reaction RuCp2* → Ru(Cp)* + (Cp)* on Ru(0001) precovered with 1.9 (Cp) per nm², 1.59 nm² cell by rev-vdW-DF2 (remark: this method missed its lab check on clean surfaces' barriers; DFT didn't follow the whole path) -> activation barrier relative to the adsorbed reactant 1.36 eV, transition-state energy relative to the gas-phase reactant 0.73 eV
amorphous InGaZnO4 (cooled at 3 K/ps), Ga atom (bonded to 4 O; 2.83 Å from the defect) at an O vacancy (charge +2; the missing O was bonded to 1 In, 2 Ga and 1 Zn; nearest metals In at 2.2 Å, Zn at 2.4 Å, Ga at 2.5 Å, Ga at 2.8 Å and In at 3.1 Å) by HSE06 on r2SCAN geometries (remark: such values missed their lab check; a learned potential made the glass) -> C_Q (e²qQ/h) of ⁷¹Ga -13.9 MHz
Al at the bcc Mo Σ9 (114)[1-10] symmetric tilt GB, one solute atom per 0.84 nm² by DFT (r2SCAN) (remark: this method missed its lab check) -> minimum segregation energy over all sites, relative to a substitutional site in bulk Mo (negative if bound) -0.46 eV
α-quartz SiO2, chromium interstitial, in the lowest form on its migration path by DFT (r2SCAN) (remark: not checked against measurements) -> defect relaxation volume in charge state +2 at E_F = E_VBM 4.2 Å^3, relaxation volume in charge state +2 with the Fermi level at the conduction band minimum 34.0 Å^3
diamond cubic Si in Fd-3m, Zn on Si's site next to a vacancy of Si, charge -1, spin 1/2, about Cs symmetry, nucleus: Si with 4 Si at 2.35 to 2.36 Å, 3.98 Å from the atom with the most spin, mean of 2 alike by hybrid DFT (HSE06) (remark: the isotropic part lacks core polarization) -> ²⁹Si a_iso -12.6 MHz, anisotropic ²⁹Si hyperfine constant b (A∥ = a + 2b) -2.87 MHz
amorphous In-Ga-Zn oxide (In:Ga:Zn = 2:3:1), O atom (neighbours Ga at 1.85 Å (which has 4 O), Ga at 1.91 Å (4 O), In at 2.29 Å (5 O); 1.82 Å from the defect) at an O vacancy (charge +2; the missing O was bonded to 1 In, 2 Ga and 1 Zn; nearest metals Ga at 1.9 Å, Ga at 2.2 Å, Zn at 2.3 Å, In at 2.7 Å and Ga at 3.0 Å) by LAK on r2SCAN geometries (remark: such values missed their lab check; a learned potential made the glass) -> ¹⁷O quadrupole coupling C_Q (eQV_zz/h) 4.74 MHz, η_Q 0.07
reaction iPr-amd* → CH3CH(CH3)NCCH3* + CH3CH(CH3)N* on Ni/Si-terminated NiSi(111), iPr-amd: N,N'-diisopropylacetamidinate by optB88-vdW//rev-vdW-DF2 (remark: the same calculation in rev-vdW-DF2 missed its lab check) -> activation barrier relative to the adsorbed reactant 0.48 eV
chlorinated monoclinic HfO2(-111) surface at a Cl coverage of 9.2 nm⁻², reaction Hf(HCOO)4* → Hf vacancy + Hf(HCOO)4(g) at a top Hf atom (originally bonded to 4 O and 3 Cl), 1.31 nm² cell by rev-vdW-DF2//r2SCAN+rVV10 (remark: not checked against measurements; includes the strain of a crowded layer; may include a rearrangement of the surface) -> desorption energy (E_des) of the etch product 3.53 eV
RhCl(PF3)2⁺ → Cl⁺ + Rh(PF3)2 in the gas phase by ωB97M-V//ωB97X-D3(BJ) (remark: not checked against measurements) -> ΔE of dissociation at 0 K 7.76 eV
180° (010) wall between ferroelectric domains of Pca21 orthorhombic Hf0.750Zr0.250O2, with the tetragonal pattern reversed and the polar layers in register, which is locally Pbca, one random arrangement of 168 sites by r2SCAN+rVV10 (remark: not checked against measurements) -> σ_DW -37 mJ/m², mean barrier for the wall to move one step, held flat (with oxygen crossing the cation plane) 255 mJ/m²
the gas-phase dissociation RuOCl2 → RuCl2 + O by CCSD(T)//ωB97X-D3(BJ) (remark: not checked against measurements; some of this molecule's thresholds have a large triples correction; a ground state's spin is unsure; spin-contaminated) -> bond dissociation energy at 0 K 4.37 eV
an O vacancy near the interface of amorphous Al2O3 on amorphous InGaZn4O7, 1.4 Å into the amorphous InGaZn4O7 from interface 2, total charge 0, reaction: the O vacancy + H2 → 2 H on its cations by RPBE + transition-state theory with a kT/h prefactor (remark: one path at one site in one model; the reactants have a lower arrangement; not checked against measurements) -> log10 of the ZPE-corrected forward rate constant in s⁻¹ at 125 °C 3.7, log10 of the ZPE-corrected forward rate constant in s⁻¹ at 400 °C 7.7
wurtzite AlN in P63mc, As on N's site, charge +1, spin 1/2, about C3v symmetry, nucleus: N with 4 Al at 1.85 to 1.90 Å, 3.1 Å from the atom with the most spin, mean of 3 alike by DD-PBE0 on HSE06 geometries -> a_iso(¹⁴N) 8.28 MHz, dipolar hyperfine coupling T of ¹⁴N (A∥ = A_iso + 2T) 3.61 MHz, C_Q(¹⁴N) 0.26 MHz, spin-up minus spin-down electron count in the atom's Voronoi cell 0.067 electrons
amorphous 3:1:1 indium-gallium-zinc oxide, In atom (bonded to 5 O; 3.07 Å from the defect) at interstitial H (charge +1; as a hydroxyl; nearest metals In at 2.4 Å, In at 2.5 Å, In at 2.6 Å, Ga at 3.1 Å and In at 3.1 Å) by HSE06 on r2SCAN geometries (remark: such values missed their lab check, which had only other elements; a learned potential made the glass) -> ¹¹⁵In quadrupole coupling C_Q (eQV_zz/h) -224 MHz
vacuum-separated ZrO2 (001) slab containing 6 cation planes and constructed from the non-centrosymmetric orthorhombic structure (space group Pca2_1), polar axis c, with 2 × (O replaced by NH) on each face per 27 Å² cell, faces named by its polarization as cut by r2SCAN+rVV10 (remark: not checked against measurements; the film left that phase as it relaxed, and what it became depends on the search) -> average Bader charge on the cations of cation plane 1, counting from the surface with positive polarization charge 2.53 e, average Bader charge on the cations of cation plane 2, counting from the surface with positive polarization charge 2.65 e, average Bader charge on the cations of cation plane 3, counting from the surface with positive polarization charge 2.68 e, average Bader charge on the cations of cation plane 4, counting from the surface with positive polarization charge 2.68 e, average Bader charge on the cations of cation plane 5, counting from the surface with positive polarization charge 2.65 e, average Bader charge on the cations of cation plane 6, counting from the surface with positive polarization charge 2.53 e
perovskite polymorph of LaLuO3, (001) film at +3% biaxial strain, space group P21/m by r2SCAN+rVV10 (remark: not checked against measurements) -> average bond length at the La sites 2.494 Å, smallest nearest-neighbor distance around La 2.383 Å, effective coordination number (ECN) of lanthanum 5.6, maximum displacement of lanthanum atoms from their ideal sites 0.30 Å, average bond length at the Lu sites 2.213 Å, smallest nearest-neighbor distance around Lu 2.150 Å